Computed values

[EAM (force field)] 4H hexagonal Ag, -1% biaxial strain in the (0001) plane: lowest optical phonon at the zone centre (negative if imaginary) = 53.61 cm⁻¹
[DFT-LDA] AuNiRu4 in P4/mmm: volume = 13.3 Å³ per atom
[rVV10] HfNb2S6 in P-31m (remark: without LO-TO splitting): highest zone-center phonon frequency = 348 cm⁻¹
[PET-MAD-S 1.6 (machine-learned potential)] Mg3GeN3 in R-3: shear modulus (Hill average) = 61.59 GPa, Young's modulus (Hill average) = 135.4 GPa, elastic constant C11 = 185.1 GPa, elastic constant C12 = 23.16 GPa, elastic constant C13 = 4.11 GPa, elastic constant C33 = 101.0 GPa